DFT results

| formula | space group | method | result |
|---|---|---|---|
| Nb4AsP3 | C2 | PET-OMat-S (machine-learned potential) | VRH shear modulus G 99.92 GPa; isotropic Young's modulus in the Voigt–Reuss–Hill (VRH) scheme 252.5 GPa; Poisson's ratio (Hill) 0.264 |
| BiSbSe<sub>4</sub>Tl<sub>2</sub> | C2/m | PET-OMat-S (machine-learned potential) | VRH shear modulus G 16.43 GPa; isotropic Young's modulus in the Voigt–Reuss–Hill (VRH) scheme 42.61 GPa; Poisson's ratio (Hill) 0.296; polycrystalline P-wave velocity 2.791 km/s; transverse sound velocity v<sub>t</sub> of the polycrystalline aggregate 1.501 km/s; Debye temperature derived from elastic moduli 160.5 K |